Calculated properties

Within ωB97M-V//ωB97X-D3(BJ), electron-impact polar dissociation of InO gas to O⁻ + In⁺ (remark: not checked against measurements) is found to have a 0 K thermochemical threshold energy of 7.65 eV.
An In atom (bonded to 5 O; 3.56 Å from the defect) at interstitial H (charge -1; as H on metal; nearest metals Zn at 1.7 Å, Zn at 1.7 Å, Zn at 1.8 Å, Zn at 2.8 Å and In at 3.2 Å) in amorphous In-Zn oxide (In:Zn = 1:2) was studied in r²SCAN (remark: not checked against measurements; a learned potential made the glass; it may ionize in a larger cell; usually not the lowest form at this charge; without the cell's charged background, about 0.2 eV higher per unit of positive charge; with the core hole its sign may differ), where its initial-state In 1s core-level binding energy shift relative to the In average in the defect-free film equals -0.05 eV and its initial-state In 1s core-level binding energy shift relative to the same atom in the defect-free structure equals -0.20 eV.
Within HSE06-D3(BJ)//r²SCAN+rVV10, the reaction N-H* + Mo(NtBu)2(NMe2)2 → N-Mo(NtBu)2(NMe2)* + HNMe2 (Mo(NtBu)2(NMe2)2 = bis(tert-butylimido)bis(dimethylamido)molybdenum) at a full inhibitor layer of butanal (bound by butanal → C4H8O*; 0.9 per nm²) on amorphous Si$_{3}$N$_{4}$ surface with 4.3 NH$_{2}$ nm⁻² and 4.3 NH nm⁻² (1.16 nm² cell) (remark: not checked against measurements; crowded by its periodic images; its edge-sharing tetrahedra may be unusually reactive; one patch of a glass that a learned potential made; the slab has a lower form) is found to have an activation barrier relative to the adsorbed state of 0.85 eV.
Within transition-state theory on optB88-vdW//r²SCAN+rVV10, MoO2Cl2 adsorbed on a full inhibitor layer of butanethiol (bound by BuSH + OH* → C4H9S* + H2O; 4.1 per nm²) on Mo native oxide, modeled as a-MoO$_{3}$ with 4.1 OH/nm² (1.46 nm² cell) (remark: not checked against measurements; one patch of a glass that a learned potential made; with estimated vibrations) is found to have an activation energy for molecular desorption from the Arrhenius equation at 400 °C of 0.62 eV, a log10[k$_{des}$,mol (s⁻¹)] at 250 °C of 10.4, a log10[k$_{des}$,mol (s⁻¹)] at 400 °C of 11.8 and a log10[k$_{des}$,mol (s⁻¹)] at 550 °C of 12.6.
Within HSE06 on r²SCAN geometries, SiC (polytype 3C, space group F-43m, dopant In, C-site dopant occupancy 3.12%, concentration 1.5×10²¹ cm⁻³) (periodic array of neutral dopants, at the undoped r2SCAN lattice, no spin-orbit coupling) (remark: not checked against measurements) is found to have a calculated mean energy of the lowest minority-spin In p level in the gap (above the valence band edge) of 1.67 eV, a calculated bottom of the lowest minority-spin In p level in the gap (above the valence band edge) of 1.67 eV, a calculated top of the lowest minority-spin In p level in the gap (above the valence band edge) of 1.67 eV, a filling of the lowest minority-spin In p level in the gap of 100 % and a share on In of the lowest minority-spin In p level in the gap of 32 %.
TiO$_{2}$ in the rutile structure ((110) film strained 50% of the way to the lattice of MoO2, space group Imma) was studied in LDA (remark: not checked against measurements), where its strain energy relative to the unstrained cell equals 44.7 meV per formula unit, its in-plane stress (σ$_{xx}$ + σ$_{yy}$)/2 (tensile positive) equals -1.8 GPa, its imposed in-plane lattice strain via the basal cell edge (+ = tensile) equals 2.89 % and its in-plane lattice-mismatch strain via c (negative if compressive) equals -2.76 %.
Within HSE06, a nearest-neighbor H$_\text{i}$–H$_\text{i}$ pair in monoclinic HfO$_{2}$ in P2$_{1}$/c (charge -1, spin 1/2, about Ci symmetry, nucleus: Hf with 7 O at 2.04 to 2.25 Å, 4.39 Å from the atom with the most spin, mean of 2 alike) (remark: hardly checked against measurements for such a metal; this charge is never the stable one; the orbital term is left out, and may be large; the isotropic part lacks core polarization) is found to have an A$_{iso}$(¹⁷⁷Hf) of 16.7 MHz and an axial part (A∥ − A$_{iso}$)/2 of the ¹⁷⁷Hf hyperfine tensor of 0.41 MHz.
Zn on La's site in hexagonal La2O3 in P-3m1 (net spin 3 μB at charge +2 and 2 μB at charge +1) was studied in HISS (remark: the same atoms are lower as another defect; the spin is unsure), where its generalized coordinate change ΔQ, charge states +2/+1 equals 3.59 amu^½ Å and its maximum atomic displacement between charge states +2 and +1 equals 0.18 Å.
Within harmonic transition-state theory on optB88-vdW//rev-vdW-DF2, the reaction Mo((CH3)3CN)2(N(CH3)2)* → Mo((CH3)3CN)2* + N(CH3)2* on Mo(110) (remark: the same calculation in rev-vdW-DF2 missed its lab check on barriers; a ligand is bound by another atom than usual) is found to have a log10 of the reverse rate constant in s⁻¹ at 300 °C, per site at unit coverages of 2.2.
Within r²SCAN+rVV10, Sr-doped tetragonal (P42/nmc) HfO$_{2}$ with Sr on 3.12% of cation sites and compensating vacancies on 1.56% of O sites (clamped to the polar phase's (001) plane at -3% biaxial strain, in its own lowest orientation, one quasi-random Hf31SrO63 cell) (remark: not checked against measurements; the tetragonal cell is distorted, and is tetragonal only on average) is found to have a mean optical dielectric constant of 4.70.
An O atom (bonded to 1 In, 2 Ga and 1 Zn; 2.82 Å from the defect) at interstitial H (charge -1; as H on metal; nearest metals Ga at 1.6 Å, Zn at 2.5 Å, Zn at 2.8 Å, Ga at 3.1 Å and Ga at 3.2 Å) in a-InGaZnO$_{4}$ obtained at a quenching rate of 270 K ps⁻¹ was studied in r²SCAN (remark: not checked against measurements; a learned potential made the glass; usually not the lowest form at this charge; without the cell's charged background, about 0.2 eV higher per unit of positive charge; with the core hole its sign may differ), where its initial-state O 1s core-level binding energy shift relative to the O average in the defect-free film equals 0.06 eV and its initial-state O 1s core-level binding energy shift relative to the same atom in the defect-free structure equals -0.02 eV.
Within transition-state theory on optB88-vdW//r²SCAN+rVV10 (no better than guessing on published processes), the initial uptake of MoCl5 after the inhibitor aniline (100 Pa; a layer with a one-molecule gap in each cell wherever it stays) on bare Mo(110) versus bare amorphous HfO2 (precursor at 10 Pa) (remark: r2SCAN+rVV10 missed its lab check on sticking probabilities; first steps on ideal surfaces, not a film's selectivity; one patch of a glass that a learned potential made; this approach missed its lab check on selectivity; uptake on Mo(110) may be too high; uptake on bare HfO2 may be too high) is found to have a log10 of the uptake rate on Mo(110) over that on bare HfO2 (400 °C) of 0.0 and a log10 of the uptake rate on Mo(110) over that on bare HfO2 (550 °C) of 0.0.
Within LDA, Gd-doped layered hexagonal AlN (25% of cation sites, layers held flat) (stress-free, one quasi-random Al36Gd12N48 cell) (remark: not checked against measurements) is found to have a lattice constant a of 3.444 Å and a cell length c of 4.468 Å.
Within a mean-field microkinetic model on r²SCAN+rVV10//rev-vdW-DF2 (worse than guessing on published processes), thermal ALD of NiSi2 on Si-terminated NiSi2(111) from Ni(tmeda)Cl2, then Si2Cl6, then H2 (doses: 10 Pa for 2 s then 100 Pa for 10 s then 100 Pa for 10 s, with 5 s purges, tmeda: tetramethylethylenediamine) (remark: this model missed its lab check; growth from the precursor alone may be false; the model has no sink for the precursor's carbon, so any that stays limits growth; some by-products' volatility is assumed; the precursor may be bound too weakly, as this method favours another spin; saturation is unsure, as dense layers rebuild the surface; self-limited growth, off the film's composition; not yet steady) is found to have a net per-cycle Ni growth at 300 °C of 0.61 atoms/nm² and a net per-cycle Si growth at 300 °C of 0.00 atoms/nm².
An In atom (neighbours O at 2.13, 2.15, 2.21, 2.23, 2.27 and 2.37 Å; nearest metal Zn at 3.08 Å; 4.11 Å from the defect) at an O vacancy (charge +1; the missing O was bonded to 1 In, 1 Ga and 1 Zn; nearest metals Ga at 1.7 Å, In at 1.9 Å, Zn at 2.0 Å, Ga at 3.2 Å and Zn at 3.5 Å) in amorphous In-Ga-Zn oxide (In:Ga:Zn = 2:1:1) was studied in HSE06 on r²SCAN geometries (remark: a learned potential made the glass; this form is never the stable one in HSE06), where its s-orbital spin population in the atom's PAW sphere equals 0.002 electrons, its p-electron spin moment of the atom within its PAW sphere equals 0.001 electrons and its n$_{d}$↑ − n$_{d}$↓ in the atom's PAW sphere equals 0.000 electrons.
Within r²SCAN on HSE06 geometries, interstitial O in α-Al2O3 in R-3c (charge +1, spin 1/2, about C1 symmetry, nucleus: O with 4 Al at 1.85 to 2.06 Å, 2.2 Å from the atom with the most spin) is found to have an e²qQ/h for ¹⁷O of 0.97 MHz and a N↑ − N↓ in the atom's Voronoi cell of 0.155 electrons.
Within rev-vdW-DF2, cyclo-C(CCH$_{3}$)CCHCHCH adsorbed on the Ni/Si-terminated NiSi(111) surface is found to have a shortest C-Si distance (adsorbate C, surface Si) of 1.84 Å, a shortest C-Ni distance (adsorbate C, surface Ni) of 2.36 Å and a largest C-C bond length inside the adsorbate of 1.51 Å.
The C knock-on in SiC in F$\bar{4}$3m (bonded to 4 Si, 184-atom cell at 0 K, kicked along [0.17 -1 0.01], 48° from pointing at a bonded neighbour, on a line that passes 0.7 Å from the C atom 4.3 Å ahead, one trajectory after a recoil of 20.6 eV) was studied in r²SCAN (remark: not checked against measurements), where its highest potential energy of any trajectory frame, referenced to the ideal crystal equals 18.30 eV.
Bi$_{3}$Se$_{4}$ in R$\bar{3}$m (r2SCAN structure) was studied in PBEsol + Boltzmann transport with a constant mean free path (remark: the same calculation in r2SCAN missed its lab check; without dispersion, so weakly bound layers or chains may lie too far apart; so anisotropic that a polycrystal's value can lie far from the mean), where its weak-field ordinary Hall coefficient at 295 K with the magnetic field along the a axis equals -9.57 ×10⁻¹⁰ m³/C, its ordinary weak-field Hall coefficient at 295 K with the field along the c axis (negative for electron-like carriers) equals 4.29 ×10⁻¹⁰ m³/C and its ordinary Hall effect (OHE) coefficient averaged over orientations at 295 K (weak field, negative for electrons) equals -4.95 ×10⁻¹⁰ m³/C.
Bis(acetylacetonato)dicarbonylruthenium adsorbed on amorphous SiO$_{2}$ with 4.1 OH/nm² (1.45 nm² cell) was studied in transition-state theory on rev-vdW-DF2//r²SCAN+rVV10 (remark: not checked against measurements; one patch of a glass that a learned potential made; the slab has a lower form), where its activation energy for molecular desorption from the Arrhenius equation at 250 °C equals 1.12 eV, its log10[k$_{des}$,mol (s⁻¹)] at 150 °C equals 7.1, its log10[k$_{des}$,mol (s⁻¹)] at 250 °C equals 9.7, its log10[k$_{des}$,mol (s⁻¹)] at 350 °C equals 11.4 and its log10[k$_{des}$,mol (s⁻¹)] at 450 °C equals 12.6.
Within PBEsol + defect scattering theory, Pt$_\text{Si}$ in TiSi$_{2}$ in Fddd (with a the shortest axis and c the longest) (remark: not checked against measurements) is found to have a direction-averaged residual resistivity per atomic percent in the dilute limit of 33.2 μΩ cm per at.%.
A Zn atom (bonded to 4 O; 2.66 Å from the defect) at an O vacancy holding two H (charge +2; as one H on metal and a hydroxyl; the missing O was bonded to 3 In and 1 Ga; nearest metals Ga at 1.8 Å, In at 2.3 Å, In at 2.3 Å, In at 2.3 Å and In at 3.5 Å) in In-Ga-Zn oxide (amorphous, 5:1:3 metal atomic ratio) was studied in LAK on r²SCAN geometries (remark: such values missed their lab check; a learned potential made the glass; the sign means little, as η is near 1), where its ⁶⁷Zn quadrupole coupling constant (C_Q) equals 17.6 MHz.
Within r²SCAN+rVV10, the reaction O-H* + Hf(NMe2)4 → O-Hf(NMe2)3* + HNMe2 (Hf(NMe2)4 = tetrakis(dimethylamido)hafnium) at a full inhibitor layer of acetic acid (bound by AcOH + OH* → C2H3O2* + H2O; 4.5 per nm²), less one molecule per cell, on hydroxylated monoclinic ZrO$_{2}$($\bar{1}$11) with 4.5 bridging OH nm⁻² (1.33 nm² cell) (remark: not checked against measurements) is found to have a reaction energy from the separated reactants to the adsorbed products of -1.56 eV and a reaction energy from the separated reactants to the separated products of -1.91 eV.
Gd-doped layered hexagonal AlN (8.33% of cation sites, layers held flat) (stress-free, one quasi-random Al44Gd4N48 cell) was studied in HSE06 on r²SCAN+rVV10 geometries (remark: not checked against measurements), where its E − E$_{wz}$ equals 230.8 meV per formula unit.